Calculations on tetragonal Bi16O25 [I-42m] with DFT (r2SCAN) yield a ρ_calc of 9.10 g/cc.

With DFT (r2SCAN), we obtain for tetragonal MgHf4In5 [P4/mmm] a ρ_calc of 10.1 g/cc.